When HfZrS3Se (P3m1) (+2% uniaxial strain along [0001]) is calculated with PBE+D3(BJ), the lowest optical-branch frequency at the BZ center (negative for an imaginary mode) is 24.07 1/cm.
When NbWSSe3 (P3m1) is calculated with GFN1-xTB (tight binding), the lowest optical-branch frequency at the BZ center (negative for an imaginary mode) is 13.98 1/cm.
We ran PET-OMat-S (machine-learned potential) on NiInSn (Amm2, no. 38) and found that its lowest optical-branch frequency at the BZ center (negative for an imaginary mode) is 56.21 1/cm.
When ordered W0.5Mo0.5SSe (P-6m2, no. 187) (+1.2% biaxial strain parallel to (0001)) is calculated with GFN1-xTB (tight binding) (remark: doubtful: it relaxed to a cell whose proportions differ from the given one's by over 8%), the lowest optical-branch frequency at the BZ center (negative for an imaginary mode) is 23.39 1/cm.
We ran PET-OMAD-S (machine-learned potential) on NbVC2 (R3m, no. 160) and found that its lowest optical-branch frequency at the BZ center (negative for an imaginary mode) is 134.4 1/cm.
We ran MACE-MPA-0 (machine-learned potential) on Sr2TiRuO6 (P4/mmm, no. 123) and found that its lowest optical-branch frequency at the BZ center (negative for an imaginary mode) is 64.52 1/cm.
When HgZnTe2 (P3m1) (+0.5% uniaxial strain along [0001]) is calculated with Stillinger-Weber (force field), the lowest optical-branch frequency at the BZ center (negative for an imaginary mode) is 45.52 1/cm.
When InTe (I4/mcm) is calculated with DFT (PBEsol), the lowest optical-branch frequency at the BZ center (negative for an imaginary mode) is -33.47 1/cm.
When wurtzite cadmium selenide (P63mc, no. 186) (+2% uniaxial deformation along [0001]) is calculated with DFT (PBEsol), the lowest optical-branch frequency at the BZ center (negative for an imaginary mode) is 34.48 1/cm.
When ordered GaTe0.5Se0.5 (P-6m2, no. 187) (-2.4% biaxial strain parallel to (0001)) is calculated with PBE+D3(BJ), the lowest optical-branch frequency at the BZ center (negative for an imaginary mode) is 18.32 1/cm.
When PbMg2SeTe2 (Imm2, no. 44) is calculated with PET-OMAD-S (machine-learned potential), the lowest optical-branch frequency at the BZ center (negative for an imaginary mode) is 29.83 1/cm.
When TiSiC2 (P63mc, no. 186) is calculated with SevenNet-0 (machine-learned potential), the lowest optical-branch frequency at the BZ center (negative for an imaginary mode) is 114.4 1/cm.
We ran AM05 on indium fluoride (R-3c, no. 167) (at a pressure of 15 GPa) and found that its lowest optical-branch frequency at the BZ center (negative for an imaginary mode) is -33.72 1/cm.
When SnCdS2 (P4/mmm, no. 123) (+3% strain along [100], no Poisson relaxation) is calculated with DFT (r2SCAN), the lowest optical-branch frequency at the BZ center (negative for an imaginary mode) is -52.69 1/cm.
We ran CHGNet 0.3.0 (machine-learned potential) on ordered Ga0.25Al0.75N (P-43m, no. 215) (+3.6% shear, axes [001] and [110]) and found that its lowest optical-branch frequency at the BZ center (negative for an imaginary mode) is 200.8 1/cm.
We ran DFT (PBE) on double perovskite Ba2CaMoO6 (+3% biaxial strain parallel to (001)) and found that its lowest optical-branch frequency at the BZ center (negative for an imaginary mode) is -103.2 1/cm, its average high-frequency dielectric constant is 4.739, its polarization-averaged long-wavelength refractive index is 2.177 and its birefringence (ne − no) is 0.004.
When indium(I) chloride (Cmcm, no. 63) is calculated with DFT (LDA), the lowest optical-branch frequency at the BZ center (negative for an imaginary mode) is 26.57 1/cm.
We ran PET-OMat-S (machine-learned potential) on NiCuAl5 (R3m, no. 160) and found that its lowest optical-branch frequency at the BZ center (negative for an imaginary mode) is 51.28 1/cm.
We ran DFT (LDA) on a 2D sheet of niobium diselenide and found that its lowest optical-branch frequency at the BZ center (negative for an imaginary mode) is 131.6 1/cm.
When quartz (silica) (P3121, no. 152) (+2.25% biaxial strain in (0001), no Poisson relaxation) is calculated with DFT (PBEsol), the lowest optical-branch frequency at the BZ center (negative for an imaginary mode) is 104.7 1/cm.
When indium monosulfide (P63/mmc, no. 194) (with the lattice vectors of InSe) is calculated with PET-OMat-S+D3(BJ) (machine-learned potential), the lowest optical-branch frequency at the BZ center (negative for an imaginary mode) is 15.33 1/cm.
We ran MACE-MPA-0 (machine-learned potential) on Li2AgIn (F-43m, no. 216) and found that its lowest optical-branch frequency at the BZ center (negative for an imaginary mode) is 107.3 1/cm.
We ran DFT (PBEsol) on Ga3AsSb2 (I-4m2, no. 119) (with the lattice vectors of In3AsSb2) and found that its lowest optical-branch frequency at the BZ center (negative for an imaginary mode) is 57.32 1/cm.
We ran DFT (PBE) on Li2PbGa (P4/mmm) and found that its lowest optical-branch frequency at the BZ center (negative for an imaginary mode) is -46.26 1/cm.
We ran DFT (PBEsol) on MoRu (P4/mmm, no. 123) and found that its lowest optical-branch frequency at the BZ center (negative for an imaginary mode) is 160.9 1/cm.
When Al8As7P (Pmm2) is calculated with DFT (PBEsol), the lowest optical-branch frequency at the BZ center (negative for an imaginary mode) is 69.77 1/cm, the average high-frequency dielectric constant is 9.428 and the polarization-averaged long-wavelength refractive index is 3.071.
When ordered CoGe0.25Si0.75 (R3, no. 146) is calculated with MACE-MPA-0 (machine-learned potential), the lowest optical-branch frequency at the BZ center (negative for an imaginary mode) is 164.6 1/cm.
We ran DFT (PBEsol) on a 2D sheet of antimony trisulfide (+0.5% in-plane biaxial strain) and found that its lowest optical-branch frequency at the BZ center (negative for an imaginary mode) is 55.23 1/cm.
When ordered Cd0.5Hg0.5I2 (C2/m, no. 12) is calculated with PBE+D3(BJ), the lowest optical-branch frequency at the BZ center (negative for an imaginary mode) is 30.19 1/cm.
We ran PET-OMAD-S (machine-learned potential) on ordered In0.5Ga0.5N (P-4m2, no. 115) and found that its lowest optical-branch frequency at the BZ center (negative for an imaginary mode) is 140.2 1/cm.
When In2Ga3AlP6 (P3m1, no. 156) is calculated with GFN1-xTB (tight binding), the lowest optical-branch frequency at the BZ center (negative for an imaginary mode) is 35.81 1/cm.
When InBAsSb (Pmm2) is calculated with AM05, the lowest optical-branch frequency at the BZ center (negative for an imaginary mode) is 41.72 1/cm.